Computed values

| formula | symmetry | system | functional | theoretical band gap [eV] | observed |
|---|---|---|---|---|---|
| B1 lithium chloride | - | under biaxial strain of -1% in the (001) plane | HSE | 8.03 | unstrained LiCl (NaCl structure, Fm-3m): band gap = 9.4 eV |
| rhombohedral MgGaInO₄ | R3m | - | WC | 2.03 | - |
| NiCu4Al2 | R3m | +2.25% biaxial strain in the (0001) plane | GGA-PBE | 0.00 | - |
| monoclinic Ga₄CaO₇ | C2/c | uniaxial strain ∥ [001]: -3% | PBE+D3 | 2.38 | - |
| monoclinic Sn₂Ge₂SSe₃ | Pm | at p = 2 GPa | PW91 | 0.33 | - |
| chalcopyrite SnCdSb₂ | - | under biaxial strain of -1.5% in the (001) plane | GGA-PBEsol | 0.00 | - |
| rhombohedral Hg₂AsF | R3m | at p = 4 GPa | GGA-PBE | 0.00 | - |
| tetragonal ZnFe₂LiAs₂ | P4mm | uniaxial strain ∥ [001]: +2% | GGA-PBEsol | 0.00 | - |